First-principles data

a-InGaZnO₄ at a low density of 5.53 g/cm³, O atom (bonded to 3 In; 3.18 Å from the defect) at an O vacancy (charge 0; the missing O was bonded to 1 In, 1 Ga and 1 Zn; nearest metals Zn at 1.4 Å, Ga at 1.7 Å, In at 1.9 Å, Zn at 2.8 Å and Zn at 3.4 Å)
functional: DFT-r2SCAN
remark: not checked against measurements; a learned potential made the glass; with the core hole its sign may differ
initial-state O 1s binding-energy shift (relative to its element's mean in the defect-free film): -0.43 eV
initial-state O 1s binding-energy shift (relative to the same atom without the defect): 0.06 eV

vacuum-separated ZrO₂ (100) slab containing 12 cation planes and constructed from the antipolar orthorhombic structure (space group Pbca), orientation given in the axes of a 10.1 × 5.3 × 5.1 Å cell, both faces clean
functional: r2SCAN+rVV10
remark: not checked against measurements
spacing between cation layers 1 and 2 (counted from the surface, mean of both faces): 2.273 Å
spacing between cation layers 2 and 3 (counted from the surface, mean of both faces): 2.714 Å
spacing between cation layers 3 and 4 (counted from the surface, mean of both faces): 2.322 Å
spacing between cation layers 4 and 5 (counted from the surface, mean of both faces): 2.708 Å
spacing between cation layers 5 and 6 (counted from the surface, mean of both faces): 2.323 Å
spacing between cation layers 6 and 7 (counted from the surface, mean of both faces): 2.709 Å

SiH adsorbed on Mo(110)
functional: r2SCAN+rVV10//rev-vdW-DF2
remark: the same calculation in rev-vdW-DF2 missed its lab check
formation energy (against SiH4(g) and H2(g)): -1.63 eV

dissociation of adsorbed WO₂Br₂ into adsorbed WO₂Br and Br on W(110)
functional: harmonic transition-state theory on r2SCAN+rVV10//rev-vdW-DF2
remark: the same calculation in rev-vdW-DF2 missed its lab check on barriers; a bond is so stretched that an adsorbate may be little more than its pieces
log10 of the forward rate constant in s⁻¹ (200 °C): 8.7
log10 of the forward rate constant in s⁻¹ (300 °C): 9.4
log10 of the forward rate constant in s⁻¹ (400 °C): 9.9

bixbyite In₂O₃, Sr(In), Wyckoff 8a site, 6-fold coordinated by O, mean neighbour distance 2.18 Å
functional: DD-RSH-CAM
remark: this charge state isn't settled
distance from the Sr atom to its nearest neighbour, O (charge +3): 2.30 Å
displacement of the Sr atom from the lattice site (charge +3): 0.69 Å
distance from the Sr atom to its nearest neighbour, O (charge +2): 2.29 Å
displacement of the Sr atom from the lattice site (charge +2): 0.79 Å
distance from the Sr atom to its nearest neighbour, O (charge +1): 2.39 Å
displacement of the Sr atom from the lattice site (charge +1): 0.00 Å

W₅Si₃ (space group I4/mcm, tetragonal), Si(W), on the 16-fold Wyckoff site (m..)
functional: RPBE + dilute-defect thermodynamics
remark: not checked against measurements
effective (Arrhenius) formation energy at 300 °C (stoichiometric crystal): 2.17 eV
effective (Arrhenius) formation energy at 300 °C (0.2 at.% excess Si): 1.22 eV
effective (Arrhenius) formation energy at 300 °C (0.2 at.% excess W): 2.52 eV

reaction Ti(N(CH3)2)3(Cp)* → Ti(N(CH3)2)3* + (Cp)* on Al-terminated Al3Ti(110)
functional: harmonic transition-state theory on optB88-vdW//rev-vdW-DF2
remark: the same calculation in rev-vdW-DF2 missed its lab check on barriers; the barrier may be too low, as DFT didn't follow the whole path; DFT didn't follow the whole path
log10 of the forward rate constant in s⁻¹ (200 °C): 1.8
log10 of the forward rate constant in s⁻¹ (300 °C): 3.8
log10 of the forward rate constant in s⁻¹ (400 °C): 5.3
log10 of the backward rate constant in s⁻¹ (300 °C, per site at unit coverages): -4.5
log10 of the reaction probability per collision from the gas (300 °C): -6.4

F₂(ads) on surface-fluorinated α-phase Al₂O₃(0001) with 15.3 bridging F per 100 Å², molecular adsorption, coverage 0.73 nm⁻²
functional: r2SCAN+rVV10 in VASP
remark: not checked against measurements
adsorption energy (negative if bound): -0.12 eV

β-Si₃N₄, B(N), 2c site, 3-fold coordinated by silicon, average site–Si distance 1.73 Å
functional: DD-RSH-CAM
distance from the B atom to its nearest neighbour, Si (charge -1): 1.86 Å
displacement of the B atom from the lattice site (charge -1): 0.01 Å
distance from the B atom to its nearest neighbour, Si (charge -2): 1.80 Å
displacement of the B atom from the lattice site (charge -2): 0.02 Å

TiN(001)/P4mm-PbTiO₃(001)/TiN(001) capacitor under short-circuit boundary conditions, 16 cation planes thick, ending in TiO2 below and PbO above, rock-salt TiN strained to fit the film, abrupt single-domain model, polarized away from the top interface, planes counted from the interface that the polarization points away from
functional: r2SCAN+rVV10
remark: not checked against measurements; the electrode is strained by up to 8.1%
out-of-plane polar cation-anion offset in cation plane 13: 0.31 Å
out-of-plane polar cation-anion offset in cation plane 14: 0.21 Å
out-of-plane polar cation-anion offset in cation plane 15: 0.23 Å
out-of-plane polar cation-anion offset in cation plane 16: 0.09 Å

adsorbate-free Ru (0001) facet, surface Ru atom (bonded to 9 Ru, and to 2 C of the adsorbate; 0.1 Å below the adsorbate-free surface's top heavy atom; one of 3 alike) beside the adsorbed product of the step C5H5* → C5H4* + H* (earlier: Cp is adsorbed alone), θ = 0.99 nm⁻²
functional: RPBE ΔSCF on r2SCAN+rVV10 geometries
remark: its lab check passed, but had no case like this; the product may have lower forms
core-level Ru 3d5/2 binding energy (from the Fermi level, calibrated to one measured line): 279.81 eV
core-level Ru 3d5/2 binding-energy shift (relative to the substrate's own line): -0.19 eV

N₂* on Pt(111)
functional: detailed balance with unit sticking on r2SCAN+rVV10//rev-vdW-DF2
remark: the same calculation in rev-vdW-DF2 missed its lab check on binding energies
log10 of the desorption rate constant in s⁻¹ (200 °C): 10.9
log10 of the desorption rate constant in s⁻¹ (300 °C): 11.6
log10 of the desorption rate constant in s⁻¹ (400 °C): 12.1